When Be2Zn2STe3 (space group R3m) is calculated with HSE06 hybrid DFT, the calculated band gap is 1.7 eV.
When C$_{4}$H$_{4}$As$_{8}$ (space group P2$_{1}$/c, monoclinic) is calculated with PBE0, the calculated band gap is 1.6 eV.
We ran r2SCAN+D3(BJ) on Zr4SnS7Se3 (space group P3m1) and found that its calculated band gap is 0.8 eV.
We ran HSE06+D3 on Ga$_{7}$InTe$_{2}$Se$_{6}$ (space group P3m1, trigonal) (+0.8% isotropic strain within the (0001) plane) and found that its calculated band gap is 0.8 eV.
We ran SOGGA11-X on SnAl$_{4}$SiTe$_{2}$ (space group I$\bar{4}$, tetragonal) (+1% isotropic strain within the (001) plane) and found that its calculated band gap is 3.1 eV.
We ran HISS on intermetallic Cr$_{3}$Pt$_{13}$ (space group Amm2, orthorhombic) (at the lattice parameters of Cr$_{3}$Ir$_{13}$) and found that its calculated band gap is 0.0 eV.
We ran r2SCAN meta-GGA on Ta$_{5}$AlC$_{2}$ (tantalum aluminum carbide) (space group P$\bar{6}$m2, hexagonal) and found that its calculated band gap is 0.0 eV.
We ran evGW0@r2SCAN on Ga$_{4}$BPAs$_{4}$ (space group Imm2, orthorhombic) and found that its calculated band gap is 1.0 eV.